DFT (r2SCAN) predicts that an O atom (bonded to 1 In, 1 Ga and 1 Zn; 3.71 Å from the defect) at an O vacancy (charge 0; the missing O was bonded to 1 In, 1 Ga and 1 Zn; nearest metals Zn at 1.7 Å, Ga at 1.7 Å, In at 2.5 Å, Ga at 2.6 Å and In at 2.9 Å) in InGaZnO4 with an amorphous structure (remark: not checked against measurements; a learned potential made the glass; includes a lasting rearrangement of the glass; with the core hole its sign may differ) has an initial-state O 1s binding-energy shift (relative to its element's mean in the defect-free film) of 0.27 eV and an initial-state O 1s binding-energy shift (relative to the same atom without the defect) of -0.02 eV.